- In0.125Ga0.875P/In0.125Ga0.875As0.75P0.25 on Al0.5Ga0.5P(001): HSE06 + spin-orbit coupling CBO (In$_{0.125}$Ga$_{0.875}$As$_{0.75}$P$_{0.25}$ − In$_{0.125}$Ga$_{0.875}$P) -0.068 eV, VBO (In$_{0.125}$Ga$_{0.875}$P − In$_{0.125}$Ga$_{0.875}$As$_{0.75}$P$_{0.25}$) -0.557 eV, theoretical energy gap of In$_{0.125}$Ga$_{0.875}$P 2.135 eV, theoretical energy gap of In$_{0.125}$Ga$_{0.875}$As$_{0.75}$P$_{0.25}$ 1.510 eV
- Cd$_{0.375}$Hg$_{0.625}$Te/Mg$_{0.6875}$Hg$_{0.3125}$Te heterojunction, pseudomorphic on Hg$_{0.25}$Cd$_{0.75}$Te(001): HSE06 + spin-orbit coupling CBO (Mg0.6875Hg0.3125Te − Cd0.375Hg0.625Te) 0.838 eV, VBO (Cd0.375Hg0.625Te − Mg0.6875Hg0.3125Te) 0.519 eV, theoretical energy gap of Cd0.375Hg0.625Te 0.210 eV, theoretical energy gap of Mg0.6875Hg0.3125Te 1.566 eV
- LaScO$_3$/PbZrO$_3$ heterojunction, pseudomorphic on PbZrO$_3$(001): a dielectric-dependent hybrid + spin-orbit coupling (remark: this method failed a lab check: barrier for electrons) CBO (PbZrO$_3$ − LaScO$_3$) -1.789 eV
- Al$_{0.3125}$Ga$_{0.6875}$As$_{0.9375}$Sb$_{0.0625}$/Al$_{0.875}$In$_{0.125}$As heterojunction, pseudomorphic on InP(001): HSE06 + spin-orbit coupling CBO (Al0.875In0.125As − Al0.3125Ga0.6875As0.9375Sb0.0625) 0.214 eV, VBO (Al0.3125Ga0.6875As0.9375Sb0.0625 − Al0.875In0.125As) 0.422 eV, theoretical energy gap of Al$_{0.3125}$Ga$_{0.6875}$As$_{0.9375}$Sb$_{0.0625}$ 1.043 eV, theoretical energy gap of Al0.875In0.125As 1.679 eV
- ZnSe/Zn$_{0.5}$Mg$_{0.5}$S$_{0.75}$Te$_{0.25}$ heterojunction, pseudomorphic on GaAs(001): HSE06 + spin-orbit coupling CBO (Zn$_{0.5}$Mg$_{0.5}$S$_{0.75}$Te$_{0.25}$ − ZnSe) 0.286 eV, VBO (ZnSe − Zn$_{0.5}$Mg$_{0.5}$S$_{0.75}$Te$_{0.25}$) 0.029 eV, theoretical energy gap of ZnSe 2.318 eV, theoretical energy gap of Zn$_{0.5}$Mg$_{0.5}$S$_{0.75}$Te$_{0.25}$ 2.633 eV
- LaScO$_3$/La$_{0.5}$Y$_{0.5}$In$_{0.25}$Lu$_{0.75}$O$_3$ heterojunction, pseudomorphic on La$_{0.5}$Y$_{0.5}$In$_{0.25}$Lu$_{0.75}$O$_3$(001): a dielectric-dependent hybrid + spin-orbit coupling (remark: this method failed a lab check: barrier for electrons) CBO (La$_{0.5}$Y$_{0.5}$In$_{0.25}$Lu$_{0.75}$O$_3$ − LaScO$_3$) 0.053 eV
- InP/Hg$_{0.25}$Cd$_{0.75}$S$_{0.9375}$Se$_{0.0625}$ heterojunction, pseudomorphic on InP(110): HSE06 + spin-orbit coupling (remark: this method failed a lab check: barrier for electrons) CBO (Hg$_{0.25}$Cd$_{0.75}$S$_{0.9375}$Se$_{0.0625}$ − InP) -0.428 eV
- Ge/Zn$_{0.375}$Cd$_{0.625}$S$_{0.625}$Se$_{0.375}$ heterojunction, pseudomorphic on GaAs(110): HSE06 + spin-orbit coupling (remark: this method failed a lab check: barrier for electrons) CBO (Zn$_{0.375}$Cd$_{0.625}$S$_{0.625}$Se$_{0.375}$ − Ge) -0.323 eV